{"formula": "Sr₃Al₂Si₃", "sg": "#63", "xc": "r2SCAN", "absorptive part of the interband relative permittivity at 3 eV": 12, "absorptive part of the interband relative permittivity at 5 eV": 6.6}
{"formula": "TiIr₅Al₄", "sg": "#123", "xc": "r2SCAN", "absorptive part of the interband relative permittivity at 0.5 eV": 53, "absorptive part of the interband relative permittivity at 0.75 eV": 21, "absorptive part of the interband relative permittivity at 1 eV": 17, "absorptive part of the interband relative permittivity at 1.25 eV": 23, "absorptive part of the interband relative permittivity at 1.5 eV": 17, "absorptive part of the interband relative permittivity at 2 eV": 14}
{"formula": "Sc₄Ru₃Au", "sg": "#123", "xc": "r2SCAN", "absorptive part of the interband relative permittivity at 3 eV": 13, "absorptive part of the interband relative permittivity at 5 eV": 11}
{"formula": "Zr5Ge2Te2", "sg": "Cmce", "xc": "r2SCAN", "absorptive part of the interband relative permittivity at 0.5 eV": 93, "absorptive part of the interband relative permittivity at 0.75 eV": 44, "absorptive part of the interband relative permittivity at 1 eV": 37, "absorptive part of the interband relative permittivity at 1.25 eV": 30, "absorptive part of the interband relative permittivity at 1.5 eV": 21, "absorptive part of the interband relative permittivity at 2 eV": 15}
{"formula": "ordered Sr₀.₇₅Ca₀.₂₅Mg₂", "sg": "#160", "xc": "r2SCAN", "absorptive part of the interband relative permittivity at 0.5 eV": 56, "absorptive part of the interband relative permittivity at 0.75 eV": 53, "absorptive part of the interband relative permittivity at 1 eV": 42, "absorptive part of the interband relative permittivity at 1.25 eV": 22, "absorptive part of the interband relative permittivity at 1.5 eV": 12, "absorptive part of the interband relative permittivity at 2 eV": 5.1}
{"formula": "MgCu₂Ga₃", "sg": "#71", "xc": "r2SCAN", "absorptive part of the interband relative permittivity at 0.5 eV": 102, "absorptive part of the interband relative permittivity at 0.75 eV": 83, "absorptive part of the interband relative permittivity at 1 eV": 59, "absorptive part of the interband relative permittivity at 1.25 eV": 44, "absorptive part of the interband relative permittivity at 1.5 eV": 41, "absorptive part of the interband relative permittivity at 2 eV": 27}
{"formula": "MgMnCu₄Ga₂", "sg": "#123", "xc": "r2SCAN", "absorptive part of the interband relative permittivity at 0.5 eV": 56, "absorptive part of the interband relative permittivity at 0.75 eV": 30, "absorptive part of the interband relative permittivity at 1 eV": 19, "absorptive part of the interband relative permittivity at 1.25 eV": 17, "absorptive part of the interband relative permittivity at 1.5 eV": 13, "absorptive part of the interband relative permittivity at 2 eV": 15}
{"formula": "HfIr₂Au", "sg": "#123", "xc": "r2SCAN", "absorptive part of the interband relative permittivity at 0.5 eV": 27, "absorptive part of the interband relative permittivity at 0.75 eV": 33, "absorptive part of the interband relative permittivity at 1 eV": 26, "absorptive part of the interband relative permittivity at 1.25 eV": 20, "absorptive part of the interband relative permittivity at 1.5 eV": 23, "absorptive part of the interband relative permittivity at 2 eV": 22}
{"formula": "Sr₂Nb₂O₅N", "sg": "#123", "xc": "r2SCAN", "absorptive part of the interband relative permittivity at 0.5 eV": 1.0, "absorptive part of the interband relative permittivity at 0.75 eV": 0.22, "absorptive part of the interband relative permittivity at 1 eV": 0.06, "absorptive part of the interband relative permittivity at 1.25 eV": 0.02, "absorptive part of the interband relative permittivity at 1.5 eV": 0.01, "absorptive part of the interband relative permittivity at 2 eV": 0.19}
{"formula": "SrCu₅Si₂", "sg": "#71", "xc": "r2SCAN", "absorptive part of the interband relative permittivity at 0.5 eV": 49, "absorptive part of the interband relative permittivity at 0.75 eV": 29, "absorptive part of the interband relative permittivity at 1 eV": 20, "absorptive part of the interband relative permittivity at 1.25 eV": 15, "absorptive part of the interband relative permittivity at 1.5 eV": 13, "absorptive part of the interband relative permittivity at 2 eV": 12}
{"formula": "Ca₅ZnIn₄", "sg": "#123", "xc": "r2SCAN", "absorptive part of the interband relative permittivity at 0.5 eV": 32, "absorptive part of the interband relative permittivity at 0.75 eV": 12, "absorptive part of the interband relative permittivity at 1 eV": 12, "absorptive part of the interband relative permittivity at 1.25 eV": 13, "absorptive part of the interband relative permittivity at 1.5 eV": 17, "absorptive part of the interband relative permittivity at 2 eV": 11}
{"formula": "Ti₂IrSe₆", "sg": "#12", "xc": "r2SCAN+rVV10", "absorptive part of the interband relative permittivity at 3 eV": 9.3, "absorptive part of the interband relative permittivity at 5 eV": 7.4}
{"formula": "TiW2Ir9", "sg": "P4/mmm", "xc": "r2SCAN", "absorptive part of the interband relative permittivity at 0.5 eV": 26, "absorptive part of the interband relative permittivity at 0.75 eV": 36, "absorptive part of the interband relative permittivity at 1 eV": 35, "absorptive part of the interband relative permittivity at 1.25 eV": 44, "absorptive part of the interband relative permittivity at 1.5 eV": 37, "absorptive part of the interband relative permittivity at 2 eV": 50}
{"formula": "V₅Mo₄Al", "sg": "#123", "xc": "r2SCAN", "absorptive part of the interband relative permittivity at 3 eV": 22, "absorptive part of the interband relative permittivity at 5 eV": 14}
{"formula": "TiNiZn", "sg": "#63", "xc": "r2SCAN", "absorptive part of the interband relative permittivity at 0.5 eV": 84, "absorptive part of the interband relative permittivity at 0.75 eV": 59, "absorptive part of the interband relative permittivity at 1 eV": 41, "absorptive part of the interband relative permittivity at 1.25 eV": 29, "absorptive part of the interband relative permittivity at 1.5 eV": 21, "absorptive part of the interband relative permittivity at 2 eV": 24}
{"formula": "Ca₂Cu₅Al₁₂", "sg": "#166", "xc": "r2SCAN", "absorptive part of the interband relative permittivity at 0.5 eV": 93, "absorptive part of the interband relative permittivity at 0.75 eV": 86, "absorptive part of the interband relative permittivity at 1 eV": 65, "absorptive part of the interband relative permittivity at 1.25 eV": 48, "absorptive part of the interband relative permittivity at 1.5 eV": 43, "absorptive part of the interband relative permittivity at 2 eV": 32}